{"formula": "α-quartz SiO2", "sg": "P3221", "case": "N on O's site next to P on Si's site, charge -1, spin 1/2, about C1 symmetry, nucleus: O with 1 Si at 1.61 Å and 1 P at 1.65 Å, 1.65 Å from the atom with the most spin", "xc": "r2SCAN on HSE06 geometries", "remark": "this charge is never the stable one", "quadrupole coupling eQVzz/h of ¹⁷O [MHz]": -7.25, "net spin on the atom (in its Voronoi cell) [electrons]": 0.017}
{"formula": "Al7BN8", "sg": "Cm", "case": "As_Al defect, ordered-alloy cell, site 4b, N coordination number 4, mean interatomic distance to these N atoms 1.90 Å", "xc": "DD-RSH-CAM", "transition level above valence band (+2/0) [eV]": 3.85, "transition level below conduction band (+2/0) [eV]": 2.07, "transition level above valence band (0/-2) [eV]": 4.80, "transition level below conduction band (0/-2) [eV]": 1.11}
{"formula": "RuO(C6H6)* → RuO* + C6H6* on Ru(10-15)", "xc": "harmonic transition-state theory on rev-vdW-DF2", "remark": "this method missed its lab check on barriers; a bond is so stretched that an adsorbate may be little more than its pieces", "log10 of the forward rate constant in s⁻¹ (200 °C)": 9.7, "log10 of the forward rate constant in s⁻¹ (300 °C)": 10.3, "log10 of the forward rate constant in s⁻¹ (400 °C)": 10.8}
{"formula": "4H-SiC(0001):H (1 H per top Si)", "case": "etch step (*C)2SiF2 + HF(g) → (*C)SiF3 + *CH (HF breaking the Si-C back bond; once the site has reacted with 1 HF), 0.98 nm² surface cell", "xc": "HSE06-D3(BJ)//r2SCAN+rVV10", "remark": "r2SCAN+rVV10 missed its lab check on barriers; on the hexagonally stacked one of this polytype's two terraces", "activation barrier (from the adsorbed state) [eV]": 2.20, "transition-state energy (relative to the separated reactants) [eV]": 2.00}
{"formula": "monoclinic (P21/c) ZrO2 with La on 12.5% of the cation sites and compensating vacancies on 3.12% of the O sites, with the dopants filling adjacent cation planes in turn, normal to the polar phase's c axis", "case": "stress-free, Zr28La4O62 cell", "xc": "DFT (LDA)", "remark": "not checked against measurements", "shortest edge of the pseudocubic cell [Å]": 5.134, "middle edge of the pseudocubic cell [Å]": 5.221, "longest edge of the pseudocubic cell [Å]": 5.285}
{"formula": "solution-phase Si-Si bond oxidation of Si(OH)F2-SiH3 (Si cluster model, oxidizer: H2O2, solvent: water)", "case": "stepwise oxidative pathway, 1 M etchant, 3 added explicit waters", "xc": "B3LYP-D4/C-PCM", "remark": "this method missed its lab check", "Gibbs energy rise at 25 °C (between the two points that set ωB97M-V's barrier) [kJ/mol]": 60.6}
{"formula": "Zr-substituted perovskite SrTiO3 (1 Zr on Ti sites per 4 formula units)", "case": "coherent epitaxial (110) film on SrRuO3 substrate, space group P1, axes apc ≤ bpc", "xc": "DFT-PBEsol", "remark": "not checked against measurements; for one orientation of the dopants; omits the quantum motion that keeps real SrTiO3 non-polar; includes local shifts around the defects", "mean polar displacement of Ti along a [Å]": 0.065, "mean polar displacement of Ti along b [Å]": 0.060, "mean polar displacement of Ti along c [Å]": 0.058}
{"formula": "substitutional Ca_Hf defect at the (010) 180° domain wall of Pca2_1 Hf0.5Zr0.5O2", "case": "Pbca-like DW, reversed tetragonal mode, in-register polar layers, c-layered cations, q = -2, defect at nonpolar parent position (0, 0, 0), ADW = 53 Å² per defect", "xc": "HSE06 on r2SCAN+rVV10 geometries", "remark": "not checked against measurements; uncorrected for its images' field, which can attract the wall", "binding energy to the wall (positive if they attract) [eV]": 0.079, "size of its energy difference between the two domains [eV]": 0.001}
{"formula": "bare cubic TaN(100), distorted", "case": "N atom (bonded to 2 C and Hf, and to Ta of the surface; one of 3 alike) of intact adsorbed HfCp(NMe2)3, coverage 0.65 per nm²", "xc": "r2SCAN+rVV10", "remark": "the thin slab distorts; the surface is metastable, as it has a lower form; a bond of the surface opens", "bond length N-C [Å]": 1.47, "bond length N-Hf [Å]": 2.40, "bond length N-Ta (to the surface) [Å]": 2.21, "height above the adsorbate-free surface's top heavy atom [Å]": 1.8}
{"formula": "Si(nPr)Cl3 adsorbed on Si(100)-(2×1), with one Cl on each dimer atom", "case": "molecular adsorbate, areal density 0.85 nm⁻²", "xc": "r2SCAN+rVV10", "net Bader charge on the adsorbate [e]": 0.01, "vacuum level shift on adsorption [eV]": 0.19}
{"formula": "m-HfO2 (111) slab in vacuum (P21/c, 5 cation layers)", "case": "HCl uptake: 3 per 49 Å² per face", "xc": "one-shot HSE06 on r2SCAN+rVV10 orbitals and geometries", "remark": "this method missed its lab check; sensitive to the arrangement of H; the k-mesh can miss a band edge", "ionisation energy (from the bulk band edge, face with the higher vacuum level) [eV]": 9.02, "ionisation energy (from the bulk band edge, face with the lower vacuum level) [eV]": 8.96}
{"formula": "Al–K pair (neutral atoms, isolated)", "case": "zero of energy at infinitely separated atoms, lowest electronic state obtained", "xc": "scalar-relativistic r2SCAN", "remark": "not checked against measurements", "interaction energy (1.5 Å apart) [eV]": 12.07, "interaction energy (1.6 Å apart) [eV]": 8.603, "interaction energy (1.8 Å apart) [eV]": 4.510, "interaction energy (2 Å apart) [eV]": 2.335, "interaction energy (2.2 Å apart) [eV]": 1.074, "interaction energy (2.4 Å apart) [eV]": 0.328}
{"formula": "SiHF3 on the Si-terminated (10-12) surface of NbSi2", "xc": "rev-vdW-DF2", "remark": "some starts fell apart, so it may be short-lived", "zero-point energy change on adsorption [eV]": 0.02, "net Bader charge on the adsorbate [e]": -0.05, "work function change on adsorption (one adsorbate per 1.53 nm²) [eV]": 0.07, "highest harmonic wavenumber of the adsorbate [cm-1]": 2293}
{"formula": "CHNH* → CH* + NH* on Cu(111)", "xc": "rev-vdW-DF2", "remark": "this method missed its lab check", "activation barrier from the adsorbed reactant [eV]": 1.52}
{"formula": "fluorinated silica glass (SiOF) at 7 at.% F (simulated as Si36F8O68)", "case": "one Kr atom, at the transition state in the bottleneck of one simulation cell, within a ring of 8 Si and 8 O, centered 2.41 Å from the nearest atom of the unperturbed glass, shortest contact Kr···O 2.83 Å", "xc": "r2SCAN+rVV10", "remark": "the glass is a bond-switching model", "harmonic wavenumber of the guest with the glass held still (highest mode) [cm-1]": 160, "harmonic wavenumber of the guest with the glass held still (2nd highest mode) [cm-1]": 80}
{"formula": "0.5 ML O(3-fold hollow)/Mo(110)-(2×1)", "case": "surface Mo atom (bonded to 10 Mo, and to Cl of the adsorbate; 1.2 Å below the adsorbate-free surface's top heavy atom) beside reacted BCl3 (split into BCl2 (on Mo and O) and Cl (on Mo)), adsorbed at a surface density of 0.89 × 10¹⁴ per cm²", "xc": "RPBE ΔSCF on r2SCAN+rVV10 geometries", "remark": "its lab check passed, but had no case like this; other products may be lower", "core-level Mo 3d5/2 binding energy (from the Fermi level, calibrated to one measured line) [eV]": 227.63, "core-level Mo 3d5/2 binding-energy shift (relative to the substrate's own line) [eV]": -0.26}